Computed values

| Crystal | Space group | Case | Functional | Remark | Result |
|---|---|---|---|---|---|
| a-InZnO (In:Zn = 5:1) | - | In atom (with a share of the trapped electrons; neighbours O at 2.20, 2.21, 2.23, 2.25 and 2.25 Å; nearest metal In at 2.78 Å; 2.31 Å from the defect) at interstitial H (charge -1; as a hydroxyl; nearest metals Zn at 2.2 Å, In at 2.3 Å, In at 2.6 Å, In at 2.8 Å and In at 3.4 Å) | HSE06 ΔSCF on r2SCAN geometries | not checked against measurements; a learned potential made the glass; it may ionize in a larger cell; metals trap two of the electrons, and in HSE06 such forms are almost never as stable as charge +1; without the cell's charged background, about 0.2 eV higher per unit of positive charge | XPS chemical shift ΔE$_{b}$ of the In 3d level relative to its mean in the defect-free film -0.48 eV |
| In-Ga-Zn oxide (amorphous, 1:4:1 metal atomic ratio) | - | In atom (neighbours O at 2.07, 2.09, 2.15, 2.25, 2.30, 2.35 and 2.50 Å; nearest metal Ga at 3.00 Å), defect-free, quenched sample 5 | r2SCAN ΔSCF | not checked against measurements; a learned potential made the glass | XPS chemical shift ΔE$_{b}$ of the In 3d level relative to its mean in the defect-free film -0.50 eV |
| amorphous form of In$_{2}$O$_{3}$ | - | In atom (with a share of the trapped electrons; neighbours O at 2.15, 2.23, 2.26, 2.29 and 2.33 Å; nearest metal In at 3.05 Å; 2.22 Å from the defect) at an O vacancy holding one H (charge -1; as H on metal; the missing O was bonded to 4 In; nearest metals In at 1.9 Å, In at 2.2 Å, In at 2.4 Å, In at 2.4 Å and In at 3.4 Å) | r2SCAN ΔSCF | not checked against measurements; a learned potential made the glass; it may ionize in a larger cell; metals trap two of the electrons, and in HSE06 such forms are almost never as stable as charge +1; includes a lasting rearrangement of the glass; without the cell's charged background, about 0.2 eV higher per unit of positive charge | XPS chemical shift ΔE$_{b}$ of the In 3d level relative to its mean in the defect-free film -0.66 eV |
| In-Ga-Zn oxide (amorphous, 2:1:2 metal atomic ratio) | - | In atom (with a share of the trapped electrons; neighbours O at 2.16, 2.19 and 2.21 Å; nearest metal Zn at 2.59 Å; 1.94 Å from the defect) at an O vacancy with one H 3.5 Å away (charge -1; as H on metal; the missing O was bonded to 1 In, 1 Ga and 1 Zn; the metals nearest to the vacant site are Zn at 1.7 Å, In at 1.9 Å, In at 2.4 Å, Zn at 3.3 Å and In at 3.4 Å) | r2SCAN ΔSCF | not checked against measurements; a learned potential made the glass; it may ionize in a larger cell; metals trap two of the electrons, and in HSE06 such forms are almost never as stable as charge +1; without the cell's charged background, about 0.2 eV higher per unit of positive charge | XPS chemical shift ΔE$_{b}$ of the In 3d level relative to its mean in the defect-free film -0.37 eV |
| cubic InP | F$\bar{4}$3m, No. 216 | P-P pair (P$_\text{In}$–P$_\text{In}$), charge +2, atom: In with 4 P at 2.53 to 2.65 Å, 4.1 Å from the defect | HSE06 ΔSCF on r2SCAN geometries | such values missed their lab check, which had only other elements; one k-point can split like atoms by about 0.3 eV | ΔBE(In 3d) vs. defect-free bulk 0.74 eV |
| In-Ga-Zn oxide (amorphous, 3:1:1 metal atomic ratio) | - | In atom (with a share of the trapped electrons; neighbours O at 2.13, 2.13, 2.28 and 2.31 Å; nearest metal In at 2.91 Å; 1.91 Å from the defect) at an O vacancy with one H 3.4 Å away (charge -1; as H on metal; the missing O was bonded to 2 In, 1 Ga and 1 Zn; the metals nearest to the vacant site are In at 1.9 Å, In at 1.9 Å, In at 2.5 Å, Zn at 2.5 Å and Ga at 3.3 Å) | r2SCAN ΔSCF | not checked against measurements; a learned potential made the glass; metals trap two of the electrons, and in HSE06 such forms are almost never as stable as charge +1; without the cell's charged background, about 0.2 eV higher per unit of positive charge | XPS chemical shift ΔE$_{b}$ of the In 3d level relative to its mean in the defect-free film -0.23 eV |
| bilayer of a-HfO$_{2}$ on top of a-In$_{2}$O$_{3}$ | - | In atom (bonded to 5 O at 2.08 to 2.15 Å; 3.3 Å from the defect's centre; 1.4 Å into the amorphous In2O3 from the interface) at an O vacancy with 2 La in place of 2 Hf beside it (charge +2; 1.5 Å into the amorphous HfO2 from the interface) in a stack | PBEsol ΔSCF on HSE06 geometries | atoms' shifts narrowly missed their lab check; one small model of the interface; includes a wider rearrangement of the stack | In 3d binding energy shift relative to the average inside the defect-free amorphous In$_{2}$O$_{3}$ 0.29 eV; In 3d binding energy shift due to initial-state effects, relative to the line averaged over the interior of the amorphous In$_{2}$O$_{3}$ before the defect is introduced 0.30 eV; final-state contribution to the In 3d core-level shift relative to the mean line inside defect-free amorphous In$_{2}$O$_{3}$ -0.01 eV |
| a-InGaO (In:Ga = 2:1) | - | In atom (with a share of the trapped electrons; neighbours O at 2.10, 2.18, 2.26, 2.26 and 2.33 Å; nearest metal In at 3.13 Å; 1.9 Å from the defect) at an O vacancy (charge 0; the missing O was bonded to 4 In; nearest metals In at 1.8 Å, In at 1.9 Å, In at 2.4 Å, In at 2.5 Å and Ga at 3.5 Å) | HSE06 ΔSCF on r2SCAN geometries | not checked against measurements; a learned potential made the glass | XPS chemical shift ΔE$_{b}$ of the In 3d level relative to its mean in the defect-free film -0.60 eV |